PBE+D3 run on SnGe (tin germanide) (R-3m), (0001) slab, H-terminated 14.1 Å slab (remark: doubtful: it includes the strain energy of another functional's geometry) finished: surface energy relative to the bulk and H2 molecules = 0.534 J/m²
PBE run on lonsdaleite Ge(10-10) surface, H-terminated 10.4 Å slab (remark: doubtful: it includes the strain energy of another functional's geometry) finished: surface energy relative to the bulk and H2 molecules = 0.328 J/m²
MACE-MPA-0 (machine-learned potential) run on SnSi3 (tin silicide) (R3m), (11-20) slab, H-terminated 8.1 Å slab finished: surface energy relative to the bulk and H2 molecules = 0.070 J/m²
PBEsol run on zinc-blende SiGe(110) surface, H-terminated 6.0 Å slab (remark: doubtful: it includes the strain energy of another functional's geometry) finished: surface energy relative to the bulk and H2 molecules = 0.248 J/m²
PET-OMat-S (machine-learned potential) run on lonsdaleite (C) (P63/mmc), (10-10) surface, 17.4 Å film, hydrogen-capped finished: surface energy relative to the bulk and H2 molecules = -0.875 J/m²
r2SCAN run on Si(001) surface, H-terminated 13.6 Å slab (remark: doubtful: it includes the strain energy of another functional's geometry) finished: surface energy relative to the bulk and H2 molecules = 0.524 J/m²
PBEsol+D3 run on beta-SiC(110) surface, H-terminated 9.3 Å slab (remark: doubtful: it includes the strain energy of another functional's geometry) finished: surface energy relative to the bulk and H2 molecules = 0.037 J/m²
PBE run on alpha-Sn(110) surface (Fd-3m), H-terminated 6.9 Å slab (remark: doubtful: it includes the strain energy of another functional's geometry) finished: surface energy relative to the bulk and H2 molecules = 0.486 J/m²